Calculated properties

Sn₃In₂AlIr₄ in P2/m; PBEsol+SOC (remark: doubtful: it includes the strain energy of another functional's geometry); mixing enthalpy with respect to P2/m Ir₄In₃Sn₃ and P2/m Ir₄Al₃Sn₃: -20.65 meV/atom